Simulation summary

Within r2SCAN+rVV10, InHgKCl6 in #163 is found to have a mean Bader charge (K) of 0.87 e, a mean Bader charge (Hg) of 0.98 e, a mean Bader charge (In) of 1.76 e and a mean Bader charge (Cl) of -0.60 e. PtCeCl6 in #12 was studied in r2SCAN+rVV10, where its mean Bader charge (Ce) equals 2.18 e, its mean Bader charge (Pt) equals 0.69 e and its mean Bader charge (Cl) equals -0.48 e. AgCo4Zr in #216 was studied in DFT-r2SCAN, where its mean Bader charge (Zr) equals 1.60 e, its mean Bader charge (Co) equals -0.30 e and its mean Bader charge (Ag) equals -0.39 e. Within r2SCAN+rVV10, TcRb2Cl4F2 in #12 is found to have a mean Bader charge (Rb) of 0.89 e, a mean Bader charge (Tc) of 1.98 e, a mean Bader charge (Cl) of -0.59 e and a mean Bader charge (F) of -0.69 e. Within DFT-r2SCAN, K3RuH7 in Fmm2 is found to have a mean Bader charge (K) of 0.81 e, a mean Bader charge (Ru) of 0.42 e and a mean Bader charge (H) of -0.40 e. C16H12N2 in P21/c was studied in r2SCAN+rVV10, where its mean Bader charge (C) equals 0.12 e, its mean Bader charge (H) equals 0.06 e and its mean Bader charge (N) equals -1.31 e. Within r2SCAN+U, TaCrO4 in #14 is found to have a mean Bader charge (Cr) of 1.92 e, a mean Bader charge (Ta) of 3.06 e and a mean Bader charge (O) of -1.25 e. LaIBr2 in #63 was studied in r2SCAN+rVV10, where its mean Bader charge (La) equals 1.98 e, its mean Bader charge (I) equals -0.60 e and its mean Bader charge (Br) equals -0.69 e. Pd6TiTe in #123 was studied in DFT-r2SCAN, where its mean Bader charge (Ti) equals 1.60 e, its mean Bader charge (Pd) equals -0.30 e and its mean Bader charge (Te) equals 0.19 e. CuGdBaTe3 in #63 was studied in r2SCAN+rVV10, where its mean Bader charge (Ba) equals 1.41 e, its mean Bader charge (Gd) equals 1.74 e, its mean Bader charge (Cu) equals 0.16 e and its mean Bader charge (Te) equals -1.10 e. Within r2SCAN+rVV10, ClO2NbF6 in #59 is found to have a mean Bader charge (Nb) of 3.16 e, a mean Bader charge (Cl) of 2.48 e, a mean Bader charge (O) of -0.86 e and a mean Bader charge (F) of -0.65 e. Within DFT-r2SCAN, Ca2LaSnN in P4/mmm is found to have a mean Bader charge (Ca) of 1.37 e, a mean Bader charge (La) of 1.50 e, a mean Bader charge (Sn) of -2.27 e and a mean Bader charge (N) of -1.96 e. Ca2NF in #160 was studied in DFT-r2SCAN, where its mean Bader charge (Ca) equals 1.44 e, its mean Bader charge (N) equals -1.98 e and its mean Bader charge (F) equals -0.90 e. Within DFT-r2SCAN, CoZrSi3 in #65 is found to have a mean Bader charge (Zr) of 1.63 e, a mean Bader charge (Co) of -1.43 e and a mean Bader charge (Si) of -0.07 e. Within r2SCAN+rVV10, Na8Sb2Se in Immm is found to have a mean Bader charge (Na) of 0.79 e, a mean Bader charge (Sb) of -2.29 e and a mean Bader charge (Se) of -1.73 e. Within DFT-r2SCAN, Zn2AgCa2P3 in #194 is found to have a mean Bader charge (Ca) of 1.45 e, a mean Bader charge (Ag) of -0.27 e, a mean Bader charge (Zn) of 0.63 e and a mean Bader charge (P) of -1.30 e. C9H10ClFO2S in #2 was studied in r2SCAN+rVV10, where its mean Bader charge (C) equals 0.09 e, its mean Bader charge (H) equals 0.14 e, its mean Bader charge (O) equals -1.27 e, its mean Bader charge (S) equals 1.31 e, its mean Bader charge (Cl) equals -0.30 e and its mean Bader charge (F) equals -0.69 e. Within DFT-r2SCAN, vaterite-type YBO3 in #15 is found to have a mean Bader charge (Y) of 2.30 e, a mean Bader charge (B) of 2.43 e and a mean Bader charge (O) of -1.58 e. Within DFT-r2SCAN, Au2CuMg3 in #65 is found to have a mean Bader charge (Mg) of 1.60 e, a mean Bader charge (Cu) of -1.15 e and a mean Bader charge (Au) of -1.82 e. NpLa3Rb3S8 in #166 was studied in r2SCAN+rVV10, where its mean Bader charge (Rb) equals 0.81 e, its mean Bader charge (La) equals 1.93 e, its mean Bader charge (Np) equals 2.06 e and its mean Bader charge (S) equals -1.29 e. Zn10Pd2La in #69 was studied in DFT-r2SCAN, where its mean Bader charge (La) equals 1.45 e, its mean Bader charge (Pd) equals -0.67 e and its mean Bader charge (Zn) equals -0.01 e. Within r2SCAN+rVV10, AuHgRbS2 in #13 is found to have a mean Bader charge (Rb) of 0.83 e, a mean Bader charge (Hg) of 0.55 e, a mean Bader charge (Au) of 0.01 e and a mean Bader charge (S) of -0.70 e. Within r2SCAN+rVV10, PaNaBr6 in #12 is found to have a mean Bader charge (Na) of 0.88 e, a mean Bader charge (Pa) of 2.44 e and a mean Bader charge (Br) of -0.55 e. Within DFT-r2SCAN, V6MgGe6 in #191 is found to have a mean Bader charge (Mg) of 1.65 e, a mean Bader charge (V) of 0.71 e and a mean Bader charge (Ge) of -0.98 e.